DFT results

monoclinic calcium ruthenium oxide (Ca<sub>2</sub>Ru<sub>3</sub>O<sub>8</sub>) [C2/m] by DFT-r2SCAN -> mass-specific isochoric heat capacity at 298 K 0.485 J g⁻¹ K⁻¹
ZrS2 [R-3m] by r²SCAN+rVV10 -> mass-specific isochoric heat capacity at 298 K 0.434 J g⁻¹ K⁻¹
triclinic C<sub>6</sub>H<sub>12</sub>MnN<sub>8</sub>O<sub>4</sub> [P-1] by r²SCAN+rVV10 -> mass-specific isochoric heat capacity at 298 K 1.10 J g⁻¹ K⁻¹
Cu2Ti3O8 [C2/m] by DFT-r2SCAN -> mass-specific isochoric heat capacity at 298 K 0.615 J g⁻¹ K⁻¹
tetragonal silver zinc indium sulfide (AgZn<sub>2</sub>InS<sub>4</sub>) [I-42m] by DFT-r2SCAN -> mass-specific isochoric heat capacity at 298 K 0.379 J g⁻¹ K⁻¹
orthorhombic VCu<sub>3</sub>Te<sub>2</sub>Se<sub>2</sub> [Cmm2] by DFT-r2SCAN -> mass-specific isochoric heat capacity at 298 K 0.287 J g⁻¹ K⁻¹
monoclinic Cu<sub>4</sub>Tl<sub>3</sub>NaTe<sub>2</sub>O<sub>12</sub> [C2/m] by DFT-r2SCAN -> mass-specific isochoric heat capacity at 298 K 0.330 J g⁻¹ K⁻¹
CeBr3 [P63/m] by r²SCAN+U -> mass-specific isochoric heat capacity at 298 K 0.257 J g⁻¹ K⁻¹
ferruccite (NaBF<sub>4</sub>) by DFT-r2SCAN -> mass-specific isochoric heat capacity at 298 K 0.973 J g⁻¹ K⁻¹
tetragonal magnesium manganese vanadium oxide (Mg<sub>6</sub>MnVO<sub>8</sub>) [P4/mmm] by r²SCAN+U -> mass-specific isochoric heat capacity at 298 K 0.801 J g⁻¹ K⁻¹
barite-type CsClO<sub>4</sub> by DFT-r2SCAN -> mass-specific isochoric heat capacity at 298 K 0.443 J g⁻¹ K⁻¹
monoclinic AgBS<sub>2</sub> [P2<sub>1</sub>] by DFT-r2SCAN -> mass-specific isochoric heat capacity at 298 K 0.437 J g⁻¹ K⁻¹
hexagonal neodymium iron gallium sulfide (Nd<sub>3</sub>FeGaS<sub>7</sub>) [P6<sub>3</sub>] by DFT-r2SCAN -> mass-specific isochoric heat capacity at 298 K 0.352 J g⁻¹ K⁻¹
monoclinic Co<sub>2</sub>P<sub>2</sub>O<sub>7</sub> [P2<sub>1</sub>/c] by r²SCAN+U -> mass-specific isochoric heat capacity at 298 K 0.620 J g⁻¹ K⁻¹
orthorhombic TeO<sub>3</sub> [Pnma] by DFT-r2SCAN -> mass-specific isochoric heat capacity at 298 K 0.405 J g⁻¹ K⁻¹
quadruple perovskite Fe<sub>4</sub>Cu<sub>3</sub>GdO<sub>12</sub> by r²SCAN+U -> mass-specific isochoric heat capacity at 298 K 0.499 J g⁻¹ K⁻¹
KZn4(BO3)3 [P2/c] by DFT-r2SCAN -> mass-specific isochoric heat capacity at 298 K 0.598 J g⁻¹ K⁻¹
monoclinic BaBePO<sub>4</sub>F [Cc] by DFT-r2SCAN -> mass-specific isochoric heat capacity at 298 K 0.501 J g⁻¹ K⁻¹
CaMg2N2 [P-3m1] by DFT-r2SCAN -> mass-specific isochoric heat capacity at 298 K 0.833 J g⁻¹ K⁻¹
MgHgS2 [Cm] by DFT-r2SCAN -> mass-specific isochoric heat capacity at 298 K 0.314 J g⁻¹ K⁻¹
cubic lithium zinc antimonide (LiZnSb) [F-43m] by DFT-r2SCAN -> mass-specific isochoric heat capacity at 298 K 0.358 J g⁻¹ K⁻¹
monoclinic lithium chromium chloride (Li<sub>2</sub>CrCl<sub>4</sub>) [C2/m] by r²SCAN+U -> mass-specific isochoric heat capacity at 298 K 0.781 J g⁻¹ K⁻¹
rock-salt CaTe by r²SCAN+rVV10 -> mass-specific isochoric heat capacity at 298 K 0.287 J g⁻¹ K⁻¹
scheelite-type MoBaO<sub>4</sub> [I4<sub>1</sub>/a] by DFT-r2SCAN -> mass-specific isochoric heat capacity at 298 K 0.389 J g⁻¹ K⁻¹